Simulation summary

- NbIr3–CdSe(000-1) interface: r2SCAN interface energy 1.62 J/m²
- MoAl5 on CdTe(001): r2SCAN interface energy 1.06 J/m²
- Pd2As–GaN(0001) interface: r2SCAN interface energy 0.91 J/m²
- Ta2Ni–ZnS(110) interface: r2SCAN interface energy 0.59 J/m²
- Cu on Cd2SeTe(001): r2SCAN interface energy 1.13 J/m²
- PtSi–InGaAs2(001) interface: r2SCAN interface energy 0.80 J/m²
- Ta3B4–Ge(111) interface: r2SCAN interface energy 1.65 J/m²
- Hf–CdZnTe2(110) interface: r2SCAN interface energy 0.19 J/m²
- Ti5Si3 on Si(110), with segregated Er: r2SCAN interface energy 0.09 J/m²
- Zr5Si3–ZnO(10-10) interface: r2SCAN interface energy -1.41 J/m²
- Pd2Si–4H-SiC(0001) interface: r2SCAN interface energy 1.89 J/m²
- ScIr on α-Ga2O3(0001): r2SCAN interface energy -0.89 J/m²
- CaSi2–4H-SiC(0001) interface: r2SCAN interface energy 1.43 J/m²
- PdSn on 3C-SiC(001): r2SCAN interface energy 1.61 J/m²
- HfNi2Si2–c-BN(001) interface: r2SCAN interface energy 3.48 J/m²
- TiH2–Ge(001) interface: r2SCAN interface energy 1.09 J/m²
- MoRh3 on AlGaN2(000-1): r2SCAN interface energy 2.12 J/m²
- V3B2–SiGe(001) interface: r2SCAN interface energy 1.50 J/m²
- PtIn2 on GaN(000-1): r2SCAN interface energy 1.79 J/m²
- Zr3Au–AlGaAs2(001) interface: r2SCAN interface energy -0.06 J/m²
- TiNi3–GaAs(110) interface: r2SCAN interface energy 1.09 J/m²
- NiSi–Si(111) interface, with interfacial Ir: r2SCAN interface energy 0.60 J/m²
- HfRh3–GaN(000-1) interface: r2SCAN interface energy 0.64 J/m²
- Ir2P–GaN(10-10) interface: r2SCAN interface energy 1.29 J/m²